Computed values

formula & case & theory & remark & result \\
\hline
O-vacancy defect close to the Al₂O₃ (amorphous)/ZnO(11-20) heterointerface & 3-coordinate site (bonded to Al) in a-Al₂O₃, 1.7 Å away from interface 1, electron chemical potential at the ZnO VBM, O₂ molecules as reservoir & HISS & one site in one model; a nearby site is lower; a lower state of another sort isn't counted; a lower structure may be missing; not checked against measurements & E^f (q = +2) -1.08 eV \\
self-trapped holes (a peroxide at charge +2) in amorphous Ga-Zn oxide (Ga:Zn = 5:1) & averaged over sites at the VBM, E_F = E_C, relative to the pristine film & HSE06 (relaxed in HSE06) & a learned potential made the glass; not checked against measurements, and a related check on crystals missed & defect formation energy E^f[X^q] for q = +2 5.14 eV; defect formation energy E^f[X^q] for q = +1 2.86 eV \\
Ga vacancy near the interface of an Al₂SiO₅ layer on a GaN(0001) substrate & 3.5 Å into GaN from interface 1, Ga-face (0001) GaN against Al₂SiO₅, site bonded to 4 N, E_F at the GaN VBM, μ_Ga from α-Ga & r2SCAN & one site in one model; not checked against measurements & E^f (q = 0) 7.47 eV; E^f (q = -1) 8.51 eV; E^f (q = -2) 9.92 eV; E^f (q = -3) 11.84 eV \\
N on O's site near the interface of Al2O3 on Al0.25Ga0.75N(0001) & 4.7 Å into the amorphous Al2O3 from interface 1, the Ga face, (0001), of Al0.25Ga0.75N against Al2O3, at a site bonded to 3 Al, Fermi level at the VBM of Al0.25Ga0.75N, against N2 molecules and O2 molecules & HSE06 & one site in one model; not checked against measurements & E^f (q = 0) 5.23 eV; E^f (q = -1) 6.56 eV \\
interstitial O near the interface of SiO2 on Si0.75Ge0.25(001) strained to Si & 1.2 Å into the Si0.75Ge0.25 from interface 2, bonded to 2 Si at charge 0, Fermi level at the VBM of Si0.75Ge0.25, against O2 molecules & HSE06 & one site in one model; not checked against measurements & E^f (q = 0) -3.58 eV \\
interstitial F in amorphous Ga-Zn-O with an Ga/Zn atomic ratio of 2/1 & site where it relaxes to a fluoride ion in the -1 charge state, F coordinated to Zn (1.97 Å) and Ga (2.09 Å), Fermi level at the CBM, relative to ½F₂ & DD-PBE0 & a learned potential made the glass; not checked against measurements; one site in one model; includes a lasting rearrangement of the glass & defect formation energy E^f[X^q] for q = -1 -4.11 eV \\
interstitial H near the interface of SiO₂ on the polar faces of Al₀.₂₅Ga₀.₇₅N & 0.0 Å into the amorphous SiO2 from interface 2, the N face, (000-1), of Al0.25Ga0.75N against SiO2, bonded to 1 O at charge +1, bonded to 1 N at charge -1, Fermi level at the VBM of Al0.25Ga0.75N, against H2 molecules & r2SCAN & one site in one model; its depth differs with its charge; not checked against measurements & E^f (q = +1) -1.80 eV \\
Zr(CH₃O)* on Al-terminated D0₂₃ (tI16) ZrAl₃(110) & - & optB88-vdW//rev-vdW-DF2 & the same calculation in rev-vdW-DF2 missed its lab check & ΔE_f [Zr(s), CH₄(g), H₂O(g), H₂(g) reference] -0.67 eV \\
CCO adsorbed on Ir(100) & - & r²SCAN+rVV10//rev-vdW-DF2 & the same calculation in rev-vdW-DF2 missed its lab check & formation energy relative to CH₄(g), H₂O(g) and H₂(g) 2.64 eV \\
OH adsorbed on Mo(110) precovered with 2.7 N(CH3)2 per nm² & 1.12 nm² cell & rev-vdW-DF2 & this method missed its lab check on clean surfaces & E_f (vs. H₂O(g), H₂(g)) -1.34 eV; ΔΔE_ads vs. clean surface (positive = weaker binding) 0.07 eV \\
CHOH adsorbed on Rh(111) precovered with 1.9 (Cp) per nm² & 1.57 nm² cell & RPBE//rev-vdW-DF2 & the same calculation in rev-vdW-DF2 missed its lab check on clean surfaces & formation energy relative to CH₄(g), H₂O(g) and H₂(g) 2.03 eV \\
adsorbed CH₂CCH on RhAl(110) (mixed Al/Rh termination, Al(CH₃) precoverage 5.9 nm⁻²) & 1.01 nm² surface supercell & RPBE//rev-vdW-DF2 & the same calculation in rev-vdW-DF2 missed its lab check on clean surfaces; an adsorbed state may be short-lived & E_f (vs. CH₄(g), H₂(g)) 6.56 eV; ΔΔE_ads vs. clean surface (positive = weaker binding) 2.25 eV \\
Ga substituting for Si near the Si₃N₄/Al₀.₂₅Ga₀.₇₅N interfaces on both polar faces & 5.6 Å into the amorphous Si3N4 from interface 1, the metal face, (0001), of Al0.25Ga0.75N against Si3N4, at a site bonded to 4 N, Fermi level at the VBM of Al0.25Ga0.75N, against α-Ga and Si & r2SCAN & one site in one model; not checked against measurements & E^f (q = 0) 1.82 eV; E^f (q = -1) 2.95 eV \\
SiH on Si-terminated Mo₃Si(110) with 5.9 O atoms per nm² preadsorbed & 1.35 nm² surface supercell & r²SCAN+rVV10//rev-vdW-DF2 & the same calculation in rev-vdW-DF2 missed its lab check on clean surfaces & E_f (vs. SiH₄(g), H₂(g)) -0.64 eV \\
interstitial Cl in amorphous In-Ga-O with an In/Ga atomic ratio of 1/2 & where the charge -1 state is a chloride ion with Cl bound to one In at 2.50 Å and another at 2.77 Å, Fermi energy at the conduction band edge, relative to half a Cl₂ molecule & HISS & a learned potential made the glass; not checked against measurements; one site in one model; includes a lasting rearrangement of the glass & defect formation energy E^f[X^q] for q = -1 -0.97 eV \\
O_i point defect near the interface of a-HfO₂ on a-In₃GaZn₂O₈ & 0.5 Å into the amorphous In3GaZn2O8 from interface 2, bonded to 1 Hf + 1 O + 2 Zn at charge 0, bonded to 2 Hf + 1 Zn at charge -2, Fermi level at the VBM of amorphous In3GaZn2O8, against O2 molecules & HISS & one site in one model; not checked against measurements & E^f (q = 0) 0.81 eV \\